| formula | space group | theory | remark | magnetic moment [Bohr magnetons per atom] |
|---|---|---|---|---|
| tetragonal TbCu2Ge2 | I4/mmm | r²SCAN | 4f moments left out | 0.00 |